Crystal & Symmetry & System & Method & Remark & Result \\
\hline
amorphous SiO2 with 4.1 OH per nm² & - & reaction O-H* + MoCl5 → O-MoCl4* + HCl at a full inhibitor layer of (dimethylamino)trimethylsilane (bound by SiMe3(NMe2) + H* → SiC3H9* + C2H7N; 2.8 per nm²), 1.45 nm² cell & rev-vdW-DF2//r2SCAN+rVV10 & not checked against measurements; one patch of a glass that a learned potential made; the separated products may be too high; the slab has a lower form & ΔE, separated reactants → separated products 0.76 eV \\
cubic YAl$_{2}$ & Fd$\bar{3}$m & Y-rich by 0.2 at.% & RPBE + transition-state theory with r2SCAN vibrations & the same calculation in r2SCAN missed its lab check on diffusion in compounds; a lower path may exist & activation energy for net-transport (not tracer) diffusion of Y at 300 °C 1.78 eV; lg D of Y at 100 °C, mass-transport diffusivity rather than tracer diffusivity, D in cm² s⁻¹ -28.8; lg D of Y at 300 °C, mass-transport diffusivity rather than tracer diffusivity, D in cm² s⁻¹ -20.4; lg D of Y at 400 °C, mass-transport diffusivity rather than tracer diffusivity, D in cm² s⁻¹ -18.1 \\
gadolinium-doped wurtzite Al$_{0.67}$Sc$_{0.33}$N (12.5% of cation sites) & - & σ = 0, monodomain, single SQS configuration, Al$_{26}$Sc$_{16}$Gd$_{6}$N$_{48}$ & HSE06 & not checked against measurements & elastic stiffness constant C$_{11}$ 261 GPa; elastic stiffness constant C$_{12}$ 143 GPa; elastic stiffness constant C$_{13}$ 128 GPa; elastic stiffness constant C$_{33}$ 190 GPa; elastic stiffness constant C$_{44}$ 95 GPa \\
polar o-phase (Pca21) HfO$_{2}$ (011) film with 8 layers of metal ions and vacuum on both sides & - & polar direction c, 37 Å² surface cell with 1 H⁺ attached to the negative face and 1 NH$_{2}$⁻ to the positive face & HSE06 on r2SCAN+rVV10 geometries & not checked against measurements; rough, as the bare film leaves this phase & E(products) − E(reactants) per pair of charges put on the faces when the bare slab takes up NH$_{3}$ -0.235 eV \\
the Ir vacancy on fcc Ir(331) & - & ideal cut & r2SCAN & not checked against measurements & formation energy with respect to the bulk 0.79 eV \\
orthorhombic dinickel silicide & Pnma & randomly located nickel vacancy defects (V_Ni), mean over directions with stationary atoms, defect-to-lattice-site ratio 3.1:100, or 5% of the nickel positions & PBEsol + Kubo-Greenwood & not checked against measurements; the extrapolation to zero broadening is over 20% unsure; may be somewhat high, as the method gives the perfect crystal a resistivity too & residual electrical resistivity 29.2 μΩ-cm; concentration-normalised residual resistivity of the defects 9.3 μΩ cm per % of sites \\
Ru(10$\bar{1}$1) with adsorbed CHOH & - & - & rev-vdW-DF2 & some starts fell apart, so it may be short-lived & shortest interfacial C–Ru bond, adsorbate C to surface Ru 2.06 angstrom; shortest interfacial O–Ru bond, adsorbate O to surface Ru 2.20 angstrom; C-H bond length of the adsorbed species 1.10 angstrom; C-O bond length of the adsorbed species 1.48 angstrom; O-H bond length of the adsorbed species 0.98 angstrom \\
[In(C$_{7}$H$_{3}$NO$_{4}$)(H$_{2}$O)$_{4}$]+ (solvent: water) & - & pentagonal bipyramidal, singlet, ligand bound by 2 carboxyl O and 1 ring N; ligand, in any protonation state: dipicolinate & ωB97M-V/SMD//B3LYP-D4 with no outer waters & - & Wiberg bond order of the In–N(ring) bond 0.33; In-O(carboxyl) bond order (Wiberg) 0.31; lowest In–OH2 Wiberg bond index 0.27; highest Wiberg bond index (WBI) between In and a coordinated water molecule 0.30 \\
Ce-substituted Pca2₁ ZrO$_{2}$, 6.25% of cation sites & - & coherent with the (111) plane of the polar phase at 0% biaxial strain, in its own most stable orientation, one SQS supercell (Zr$_{30}$Ce$_{2}$O$_{64}$) & r2SCAN+rVV10 & not checked against measurements & relative energy with respect to the ferroelectric Pca2_1 film 0.0 meV per formula unit \\
yttrium-doped wurtzite Al$_{0.67}$Sc$_{0.33}$N (8.33% of cation sites) & - & (0001) epitaxial film, -1% biaxial strain, alloy modeled by one Al$_{28}$Sc$_{16}$Y$_{4}$N$_{48}$ SQS & r2SCAN+rVV10 & - & mean BEC of Al perpendicular to c 2.66 e; mean Born effective charge of aluminum parallel to the c axis 2.73 e; mean BEC of Sc perpendicular to c 3.02 e; mean Born effective charge of scandium parallel to the c axis 3.25 e; mean BEC of Y perpendicular to c 3.23 e; mean Born effective charge of yttrium parallel to the c axis 3.35 e \\
H interstitial near the interface of noncrystalline SiO$_{2}$ on noncrystalline InGaZnO$_{4}$ (model 2) & - & distance to interface 2 = 0.8 Å, in a-InGaZnO$_{4}$, CN(O) = 1 at q = +1, CN(Ga) = 1 and CN(In) = 1 at q = -1 & HSE06 & one site in one model; one charge is only metastable; the glass itself may hold the carrier; its depth differs with its charge; this method missed its lab check & (+1/-1) charge transition level above the VBM of amorphous InGaZnO$_{4}$ 3.51 eV; trap depth below the conduction band of amorphous InGaZnO$_{4}$, +1/-1 transition -0.89 eV; (+1/-1) charge transition level above the VBM of amorphous SiO$_{2}$ 4.24 eV; trap depth below the conduction band of amorphous SiO$_{2}$, +1/-1 transition 3.23 eV \\
substitutional Ti on the Mo site at the (112)[1$\bar{1}$0] symmetric tilt grain boundary of C11b MoSi$_{2}$ & - & number of solute atoms per unit GB area = 1.22 nm⁻² & r2SCAN & not checked against measurements & E$_{seg}$ at the most stable site vs. the same site type in bulk MoSi$_{2}$ (negative if bound) -0.97 eV \\
the gas-phase dissociation SnHF → SnF + H & - & - & PBE0-D3(BJ)//ωB97X-D3(BJ) & not checked against measurements & bond dissociation energy D_0 2.45 eV \\
reaction cyclo[CH(SiCl)CHCHCHCH]* → cyclo[CH(Si)CHCHCHCH]* + Cl* on Ni/Si-terminated NiSi(010) (axes b < a < c) & - & - & harmonic transition-state theory on RPBE//rev-vdW-DF2 & a lower minimum than the products' lies just after the saddle & 300 °C reverse rate constant per site at unit coverages, log10(k/s⁻¹) 11.7 \\
the gas-phase reaction Si(NMe2)3(NEt2) → SiH(NMe2)3 + EtN=CHMe & - & - & r2SCAN-D4//PBE0-D3(BJ) & not checked against measurements & ΔH$_{rxn}$ at 298 K 139.7 kJ mol⁻¹ \\
HMe-amd adsorbed on Co(0001) & - & HMe-amd: N,N'-dimethylacetamidine & rev-vdW-DF2 & this method missed its lab check on binding energies & harmonic-oscillator adsorption free energy at 10 Pa, 200 °C -0.01 eV; harmonic-oscillator adsorption free energy at 10 Pa, 300 °C 0.30 eV; harmonic-oscillator adsorption free energy at 10 Pa, 400 °C 0.61 eV \\
gas-phase dissociative electron attachment e⁻ + MeCpH → C5H5⁻ (SMILES [C]1=CC=CC1) + CH3 & - & parent molecule: 1-methylcyclopentadiene & r2SCAN-D4//ωB97X-D3(BJ) & not checked against measurements & thermochemical onset at 0 K 3.21 eV \\
cubic diamond (carbon) & - & substitutional Rh & r2SCAN with HSE06 band edges & - & ZPL energy for hole capture by the 0 charge state 3.07 eV; relaxation energy for hole capture in charge state 0 0.32 eV; average phonon energy ⟨ħω⟩ for hole trapping at a defect of charge 0 93 meV; lower bound on the Huang–Rhys factor S for hole capture in charge state 0 3.4; classical barrier for nonradiative hole capture in charge state 0 5.89 eV; PL band width W(300 K) for hole capture by the 0 state 0.42 eV \\
the product complex of the gas-phase reaction HfCp2Cl2 + cyclo[NHSiH2NHSiH2] → Hf(cyclo[NSiH2NHSiH2])Cp2Cl + HCl & - & singlet; second reactant: a molecular model of a silazane ring of two Si; surface modeled: silicon nitride & ωB97X-D3(BJ) & - & Hirshfeld fragment charge (first reactant) 0.14 e \\
a single Ru adatom at a close-packed step of Ta(110) & - & - & PBEsol & the same calculation in r2SCAN+rVV10 missed its lab check on metal adatoms & adatom binding energy at the foot of the step, relative to the free atom (negative if bound) -8.356 eV \\
Ruddlesden-Popper form of Ba$_{3}$Zr$_{2}$O$_{7}$ & - & (001) film at 0% biaxial strain, space group Cmcm, the ideal Ruddlesden-Popper cell's axes a ≤ b & PBEsol & the same calculation in PBEsol on the r2SCAN+rVV10 structure missed its lab check; functionals give different space groups & ε$_{∞}$ along a 4.67; electronic dielectric constant ε$_{∞}$ along b 4.67; high-frequency relative permittivity parallel to the c axis 4.73 \\
the gas-phase ligand exchange Pt(acac)2 + AlCl3 → Pt(acac)Cl + Al(acac)Cl2 & - & acac: acetylacetonate & PW6B95-D3(BJ)//ωB97X-D3(BJ) & not checked against measurements & Δ$_{r}$H(298 K) -28.0 kJ mol⁻¹ \\
cubic AlIr & Pm$\bar{3}$m & freestanding 0.48-nm-diameter nanowire oriented along the [100] direction, Al$_{2}$Ir$_{2}$ per period, 4 atoms in total & RPBE on rescaled r2SCAN geometries & - & N(E$_{F}$) 0.339 states/(eV atom) \\
bare InP(110) & - & etch step NF3(g) → F (on 1 In) + NF2 (on 1 P) (NF3 breaking its N-F bond), 1.47 nm² cell & HSE06-D3(BJ)//r2SCAN+rVV10 & not checked against measurements & activation barrier relative to the adsorbed state 0.34 eV; apparent activation barrier relative to the separated reactants 0.12 eV; energy barrier for the back reaction 2.13 eV; overall activation energy, taken as the largest climb from any state to a later one 0.34 eV \\